First-principles data

## 1T-TaS2, Ta-site Zn (Zn_Ta), x_Zn = 11.1%
LDA results
D(E) averaged from about 0.4 eV below to about 0.4 eV above EF: 0.393 states/eV per atom

## Pt3Al (space group I4/mcm), Al-site Li (Li_Al), x_Li = 12.5%
PBEsol results
D(E) averaged from about 0.4 eV below to about 0.4 eV above EF: 0.611 states/eV per atom

## CoPd2Al3 (space group P4/mmm), Co-site Ru (Ru_Co), 1-in-4 replacement
HSE06 results
remark: doubtful: it relaxed to a cell whose proportions differ from the given one's by over 8%
D(E) averaged from about 0.4 eV below to about 0.4 eV above EF: 0.250 states/eV per atom
electron spin polarization in an energy window around EF: 13.84 %
net magnetic moment of the simulation cell (spin only): 4.342 Bohr magnetons
largest single-site spin moment (m_max): 1.599 Bohr magnetons

## Sr2Ir3PtGa4 (space group P-4m2), neutral Pt-on-Ga antisite defect (Pt_Ga) (site 1 of 3), 30 atoms per supercell
PBEsol results
D(E) averaged from about 0.4 eV below to about 0.4 eV above EF: 0.411 states/eV per atom

## Pd2Cu2Sn (space group C2/m), Pd-site Pt (Pt_Pd), 1-in-12 replacement
PBEsol results
D(E) averaged from about 0.4 eV below to about 0.4 eV above EF: 0.378 states/eV per atom

## BaPt4In (space group F-43m), neutral In monovacancy (V_In), 24 atoms per supercell
r2SCAN results
D(E) averaged from about 0.4 eV below to about 0.4 eV above EF: 0.399 states/eV per atom

## HfPd9Sn2 (space group P4/mmm), neutral Pd monovacancy (V_Pd) (site 1 of 4), 24 atoms per supercell
HSE06 results
D(E) averaged from about 0.4 eV below to about 0.4 eV above EF: 0.195 states/eV per atom

## YScSb2 (space group R-3m), Y-site Hf (Hf_Y), 1-in-7 replacement
optB88-vdW results
D(E) averaged from about 0.4 eV below to about 0.4 eV above EF: 0.208 states/eV per atom